DFT results

formula	space group	case	theory	remark	result
gas-phase protolysis Ir(acac)(CO)2 + HCOOH → Ir(HCOO)(CO)2 + Hacac	-	Hacac: acetylacetone (enol), acac: acetylacetonate	ωB97X-D3(BJ)	-	Ir-O distance (new bond in the first product) 2.12 Å; Ir-O Mayer bond order (new bond in the first product) 0.88; Hirshfeld charge on the Ir in the first product 0.12 e; H-O distance (new bond in the second product) 1.01 Å; H-O Mayer bond order (new bond in the second product) 0.86
HfZrO$_{4}$ (HZO)	Pc	Mn-on-Hf substitution (Mn$_{\mathrm{Hf}}$), net spin 2 μB at charge +1 and 3 μB at charge 0	HISS	the spin is unsure; may be a broken-symmetry spin state; such values missed their lab check	relaxation energy (charge +1, from the geometry of charge 0) 1.30 eV; Huang Rhys factor (charge +1, from the geometry of charge 0) 41; effective phonon energy (charge +1, along the +1/0 configuration coordinate) 27 meV; relaxation energy (charge 0, from the geometry of charge +1) 1.29 eV; Huang Rhys factor (charge 0, from the geometry of charge +1) 39; effective phonon energy (charge 0, along the +1/0 configuration coordinate) 29 meV